We ran PET-MAD-S 1.6 (machine-learned potential) on Lu2GaTe (No. 166) and found that its Voigt–Reuss–Hill shear modulus is 24.19 GPa, its E_VRH is 63.78 GPa, its elastic constant C11 is 85.54 GPa, its elastic constant C12 is 37.94 GPa, its elastic constant C13 is 49.42 GPa and its elastic constant C33 is 83.54 GPa.
When In2AlAs2P (No. 8) is calculated with PET-OMat-S (machine-learned potential), the Voigt–Reuss–Hill shear modulus is 31.22 GPa, the E_VRH is 79.21 GPa, the Voigt-Reuss-Hill Poisson ratio ν_VRH is 0.269, the hardness (Vickers, empirical estimate) is 4.715 GPa, the longitudinal sound velocity vl (polycrystalline) is 4.632 km s⁻¹ and the polycrystalline shear wave velocity is 2.606 km s⁻¹.
We ran DFT (PBEsol) on SrPbHf2O6 (No. 44) and found that its Voigt–Reuss–Hill shear modulus is 81.64 GPa, its E_VRH is 210.5 GPa, its Voigt-Reuss-Hill Poisson ratio ν_VRH is 0.289, its longitudinal sound velocity vl (polycrystalline) is 5.497 km s⁻¹ and its polycrystalline shear wave velocity is 2.994 km s⁻¹.
When ZrTiCo2Si2 (Imma) is calculated with SevenNet-0 (machine-learned potential), the Voigt–Reuss–Hill shear modulus is 40.08 GPa, the E_VRH is 110.2 GPa, the highest phonon frequency at q = 0 for the cell used in the calculation is 400.6 1/cm, the enthalpy of mixing ΔH_mix from the P4/nmm end members ZrCoSi and TiCoSi is 18.35 meV/atom, the Voigt-Reuss-Hill Poisson ratio ν_VRH is 0.374 and the longitudinal sound velocity vl (polycrystalline) is 5.729 km s⁻¹.
When ScMo2B6 (No. 191) is calculated with PET-OMat-S (machine-learned potential), the Voigt–Reuss–Hill shear modulus is 172.1 GPa, the E_VRH is 418.7 GPa, the elastic constant C11 is 511.7 GPa, the elastic constant C12 is 70.79 GPa, the elastic constant C13 is 182.3 GPa and the elastic constant C33 is 330.5 GPa.
When Cu2MgSiSe2Te2 (Fmm2) is calculated with PET-OMat-S+D3(BJ) (machine-learned potential), the Voigt–Reuss–Hill shear modulus is 20.84 GPa, the E_VRH is 55.90 GPa, the Voigt-Reuss-Hill Poisson ratio ν_VRH is 0.341, the longitudinal sound velocity vl (polycrystalline) is 4.118 km s⁻¹, the polycrystalline shear wave velocity is 2.022 km s⁻¹ and the Debye temperature from elastic wave velocities is 233.9 K.
We ran MACE-MPA-0 (machine-learned potential) on Cs2Ag2HfS4 (No. 21) and found that its Voigt–Reuss–Hill shear modulus is 13.85 GPa, its E_VRH is 34.90 GPa, its highest phonon frequency at q = 0 for the cell used in the calculation is 358.8 1/cm, its Voigt-Reuss-Hill Poisson ratio ν_VRH is 0.260, its longitudinal sound velocity vl (polycrystalline) is 2.996 km s⁻¹ and its polycrystalline shear wave velocity is 1.706 km s⁻¹.
When Nb3W2Mo (P2/m) is calculated with PET-OMat-S (machine-learned potential), the Voigt–Reuss–Hill shear modulus is 64.62 GPa, the E_VRH is 176.7 GPa, the Voigt-Reuss-Hill Poisson ratio ν_VRH is 0.367, the longitudinal sound velocity vl (polycrystalline) is 5.057 km s⁻¹, the polycrystalline shear wave velocity is 2.316 km s⁻¹ and the Debye temperature from elastic wave velocities is 301.9 K.
We ran MACE-MPA-0 (machine-learned potential) on Ca2NiCu (No. 38) and found that its Voigt–Reuss–Hill shear modulus is 22.33 GPa, its E_VRH is 56.08 GPa, its Voigt-Reuss-Hill Poisson ratio ν_VRH is 0.256, its longitudinal sound velocity vl (polycrystalline) is 4.321 km s⁻¹, its polycrystalline shear wave velocity is 2.476 km s⁻¹ and its Debye temperature from elastic wave velocities is 287.7 K.
When Ga7N2P5 (No. 160) is calculated with SevenNet-l3i5 (machine-learned potential), the Voigt–Reuss–Hill shear modulus is 39.73 GPa, the E_VRH is 103.4 GPa, the elastic constant C11 is 139.3 GPa, the elastic constant C12 is 63.01 GPa, the elastic constant C13 is 50.78 GPa and the elastic constant C33 is 175.7 GPa.
We ran SevenNet-0 (machine-learned potential) on Zn2BiSbO6 (No. 148) and found that its Voigt–Reuss–Hill shear modulus is 42.71 GPa, its E_VRH is 115.4 GPa, its elastic constant C11 is 221.4 GPa, its elastic constant C12 is 113.6 GPa, its elastic constant C13 is 94.34 GPa and its elastic constant C33 is 146.9 GPa.
We ran PET-OMAD-S+D3(BJ) (machine-learned potential) on K4HCl2Br (P2/m) and found that its Voigt–Reuss–Hill shear modulus is 9.67 GPa, its E_VRH is 24.46 GPa, its Voigt-Reuss-Hill Poisson ratio ν_VRH is 0.265, its longitudinal sound velocity vl (polycrystalline) is 3.676 km s⁻¹, its polycrystalline shear wave velocity is 2.078 km s⁻¹ and its Debye temperature from elastic wave velocities is 225.0 K.
We ran PET-OMat-S+D3(BJ) (machine-learned potential) on TlInCl4Br2 (No. 1) and found that its Voigt–Reuss–Hill shear modulus is 6.88 GPa, its E_VRH is 17.58 GPa, its highest phonon frequency at q = 0 for the cell used in the calculation is 249.2 1/cm, its enthalpy of mixing ΔH_mix from the Cm end members TlCl2Br and InCl2Br is -0.277 meV/atom and its Voigt-Reuss-Hill Poisson ratio ν_VRH is 0.278.
We ran PET-OMAD-S (machine-learned potential) on InGa3P3Sb (No. 160) and found that its Voigt–Reuss–Hill shear modulus is 33.12 GPa, its E_VRH is 84.99 GPa, its elastic constant C11 is 112.8 GPa, its elastic constant C12 is 42.18 GPa, its elastic constant C13 is 37.05 GPa and its elastic constant C33 is 130.3 GPa.
We ran PET-OMAD-S (machine-learned potential) on Mo2SnC (No. 187) and found that its Voigt–Reuss–Hill shear modulus is 78.69 GPa, its E_VRH is 208.3 GPa, its elastic constant C11 is 313.8 GPa, its elastic constant C12 is 150.6 GPa, its elastic constant C13 is 127.3 GPa and its elastic constant C33 is 333.3 GPa.
When LaTiAlGe2 (No. 119) is calculated with PET-OMat-S (machine-learned potential), the Voigt–Reuss–Hill shear modulus is 43.33 GPa, the E_VRH is 110.7 GPa, the elastic constant C11 is 133.0 GPa, the elastic constant C12 is 71.49 GPa, the elastic constant C13 is 55.84 GPa and the elastic constant C33 is 119.1 GPa.
We ran optB88-vdW on ZrHf2S2Se4 (No. 164) and found that its Voigt–Reuss–Hill shear modulus is 23.94 GPa, its E_VRH is 58.95 GPa, its elastic constant C11 is 124.1 GPa, its elastic constant C12 is 25.56 GPa and its elastic constant C13 is 11.30 GPa.
We ran MACE-MPA-0+D3(BJ) (machine-learned potential) on Al4S4BrClI2 (No. 1) and found that its Voigt–Reuss–Hill shear modulus is 6.66 GPa, its E_VRH is 16.85 GPa and its Voigt-Reuss-Hill Poisson ratio ν_VRH is 0.266.
When Zr3TeSe2 (No. 155) is calculated with DFT (PBEsol), the Voigt–Reuss–Hill shear modulus is 71.69 GPa, the E_VRH is 179.3 GPa, the highest phonon frequency at q = 0 for the cell used in the calculation is 250.3 1/cm, the enthalpy of mixing ΔH_mix from the P-6m2 end members ZrTe and ZrSe is 47.84 meV/atom, the Voigt-Reuss-Hill Poisson ratio ν_VRH is 0.250 and the longitudinal sound velocity vl (polycrystalline) is 5.376 km s⁻¹.
We ran r2SCAN meta-GGA on RbKS (No. 216) and found that its Voigt–Reuss–Hill shear modulus is 8.21 GPa, its E_VRH is 21.54 GPa, its elastic constant C11 is 32.61 GPa, its elastic constant C12 is 12.28 GPa and its elastic constant C44 is 7.12 GPa.
When CuAl2Ga3O8 (No. 160) is calculated with HSE06 hybrid DFT, the Voigt–Reuss–Hill shear modulus is 83.68 GPa, the E_VRH is 220.1 GPa, the highest phonon frequency at q = 0 for the cell used in the calculation is 761.3 1/cm, the Voigt-Reuss-Hill Poisson ratio ν_VRH is 0.315, the longitudinal sound velocity vl (polycrystalline) is 7.539 km s⁻¹ and the polycrystalline shear wave velocity is 3.915 km s⁻¹.
We ran PET-OMat-S (machine-learned potential) on V5Ge (Cmmm) and found that its Voigt–Reuss–Hill shear modulus is 56.82 GPa, its E_VRH is 154.0 GPa, its Voigt-Reuss-Hill Poisson ratio ν_VRH is 0.355, its longitudinal sound velocity vl (polycrystalline) is 6.143 km s⁻¹, its polycrystalline shear wave velocity is 2.915 km s⁻¹ and its Debye temperature from elastic wave velocities is 409.6 K.
We ran PBE0-1/3 on Co4As2P2SeS3 (No. 1) and found that its Voigt–Reuss–Hill shear modulus is 132.9 GPa, its E_VRH is 304.8 GPa, its highest phonon frequency at q = 0 for the cell used in the calculation is 487.6 1/cm, its enthalpy of mixing ΔH_mix from the R3 end members Co4P4SeS3 and Co4As4SeS3 is 4.056 meV/atom, its Voigt-Reuss-Hill Poisson ratio ν_VRH is 0.147 and its longitudinal sound velocity vl (polycrystalline) is 7.213 km s⁻¹.
We ran MACE-MPA-0 (machine-learned potential) on Cu8SnSi (P4/m) and found that its Voigt–Reuss–Hill shear modulus is 38.55 GPa, its E_VRH is 105.0 GPa, its highest phonon frequency at q = 0 for the cell used in the calculation is 276.5 1/cm, its enthalpy of mixing ΔH_mix from the I4/m end members Cu4Si and Cu4Sn is 4.335 meV/atom, its Voigt-Reuss-Hill Poisson ratio ν_VRH is 0.362 and its longitudinal sound velocity vl (polycrystalline) is 4.595 km s⁻¹.
We ran PET-OMat-S (machine-learned potential) on CuAgCdGeS3Se (No. 1) and found that its Voigt–Reuss–Hill shear modulus is 20.70 GPa, its E_VRH is 55.51 GPa, its highest phonon frequency at q = 0 for the cell used in the calculation is 336.1 1/cm, its enthalpy of mixing ΔH_mix from the Cm end members Ag2CdGeS3Se and Cu2CdGeS3Se is 1.875 meV/atom, its Voigt-Reuss-Hill Poisson ratio ν_VRH is 0.341 and its longitudinal sound velocity vl (polycrystalline) is 4.199 km s⁻¹.
We ran PET-OMAD-S (machine-learned potential) on Mg6ZnGa (No. 200) and found that its Voigt–Reuss–Hill shear modulus is 25.59 GPa, its E_VRH is 63.31 GPa, its elastic constant C11 is 87.95 GPa, its elastic constant C12 is 16.24 GPa, its elastic constant C44 is 20.36 GPa and its Voigt-Reuss-Hill Poisson ratio ν_VRH is 0.237.
When BaSr2InO (P4/mmm) is calculated with SevenNet-0 (machine-learned potential), the Voigt–Reuss–Hill shear modulus is 21.11 GPa, the E_VRH is 54.98 GPa, the elastic constant C11 is 67.36 GPa, the elastic constant C12 is 38.56 GPa, the elastic constant C13 is 32.72 GPa and the elastic constant C33 is 74.79 GPa.
We ran PET-OMat-S (machine-learned potential) on CaHfAu2 (No. 123) and found that its Voigt–Reuss–Hill shear modulus is 26.56 GPa, its E_VRH is 71.02 GPa, its elastic constant C11 is 96.21 GPa, its elastic constant C12 is 67.45 GPa, its elastic constant C13 is 52.55 GPa and its elastic constant C33 is 116.5 GPa.
We ran EAM (force field) on Ta7Mo (No. 123) and found that its Voigt–Reuss–Hill shear modulus is 71.41 GPa, its E_VRH is 191.2 GPa, its elastic constant C11 is 304.0 GPa, its elastic constant C12 is 126.6 GPa, its elastic constant C13 is 163.4 GPa and its elastic constant C33 is 265.9 GPa.
We ran PET-MAD-S 1.6 (machine-learned potential) on BeCd3TeS3 (No. 160) and found that its Voigt–Reuss–Hill shear modulus is 21.73 GPa, its E_VRH is 58.02 GPa, its elastic constant C11 is 87.57 GPa, its elastic constant C12 is 39.50 GPa, its elastic constant C13 is 42.15 GPa and its elastic constant C33 is 106.9 GPa.
When ZrAlSb2 (No. 38) is calculated with PET-OMat-S (machine-learned potential), the Voigt–Reuss–Hill shear modulus is 36.66 GPa, the E_VRH is 94.73 GPa, the Voigt-Reuss-Hill Poisson ratio ν_VRH is 0.292, the longitudinal sound velocity vl (polycrystalline) is 4.383 km s⁻¹, the polycrystalline shear wave velocity is 2.376 km s⁻¹ and the Debye temperature from elastic wave velocities is 277.1 K.
We ran SevenNet-0 (machine-learned potential) on Ti4ZnC2S (No. 187) and found that its Voigt–Reuss–Hill shear modulus is 67.28 GPa, its E_VRH is 171.3 GPa, its elastic constant C11 is 222.6 GPa, its elastic constant C12 is 72.73 GPa, its elastic constant C13 is 85.20 GPa and its elastic constant C33 is 200.4 GPa.